DFT results

We ran r²SCAN on titanium tantalum nitride (Ti3TaN) (Pm-3m) and found that its mass per unit volume is 7.79 g/cm³, its signed distance to the hull of all other phases (positive above) is 77 meV per atom, its energy of cohesion is 6.16 eV atom⁻¹ and its density of states at the Fermi level is 0.52 per eV per atom. When intermetallic NbMnIr (Imma) is calculated with r²SCAN, the mass per unit volume is 12.44 g/cm³, the signed distance to the hull of all other phases (positive above) is 39 meV per atom, the energy of cohesion is 6.00 eV atom⁻¹ and the density of states at the Fermi level is 0.86 per eV per atom. When titanium tantalum carbide (Ti2TaC3) (C2/c) is calculated with r²SCAN, the mass per unit volume is 8.26 g/cm³, the energy of cohesion is 7.64 eV atom⁻¹ and the density of states at the Fermi level is 0.26 per eV per atom. When intermetallic TmPt8 (I4/mmm) is calculated with r²SCAN, the mass per unit volume is 20.05 g/cm³, the signed distance to the hull of all other phases (positive above) is 14 meV per atom and the density of states at the Fermi level is 1.07 per eV per atom. When strontium vanadium oxide (Sr4V4O11) (C2) is calculated with r²SCAN, the mass per unit volume is 4.93 g/cm³, the signed distance to the hull of all other phases (positive above) is -1 meV per atom and the energy of cohesion is 5.97 eV atom⁻¹. We ran r²SCAN on magnesium zinc arsenide (Mg2ZnAs2) (P3m1) and found that its mass per unit volume is 4.37 g/cm³ and its signed distance to the hull of all other phases (positive above) is 9 meV per atom. When CrBe8Si7As12P4 (P1) is calculated with r²SCAN, the mass per unit volume is 3.78 g/cm³, the signed distance to the hull of all other phases (positive above) is 47 meV per atom and the energy of cohesion is 3.87 eV atom⁻¹. When strontium zinc oxide (SrZnO2) (Pnma) is calculated with r2SCAN+rVV10, the mass per unit volume is 5.66 g/cm³, the signed distance to the hull of all other phases (positive above) is -14 meV per atom and the energy of cohesion is 4.71 eV atom⁻¹. We ran r²SCAN on cubic SrCoO3 and found that its mass per unit volume is 5.88 g/cm³, its signed distance to the hull of all other phases (positive above) is 95 meV per atom, its energy of cohesion is 4.95 eV atom⁻¹ and its density of states at the Fermi level is 0.52 per eV per atom. In the lab, it shows a density of 5.605 g/cm³ (perovskite, from unit-cell volume). When hafnium aluminum boride (Hf2AlB) (P6_3/mmc) is calculated with r²SCAN, the mass per unit volume is 9.16 g/cm³, the energy of cohesion is 6.03 eV atom⁻¹ and the density of states at the Fermi level is 0.582 per eV per atom. We ran r2SCAN+D4 on Y3ZnC3 (Pmma) and found that its mass per unit volume is 4.93 g/cm³, its signed distance to the hull of all other phases (positive above) is 26 meV per atom and its density of states at the Fermi level is 0.27 per eV per atom. We ran r2SCAN+U+rVV10 on La4PtO8 (C2/m) and found that its mass per unit volume is 6.80 g/cm³ and its signed distance to the hull of all other phases (positive above) is 63 meV per atom.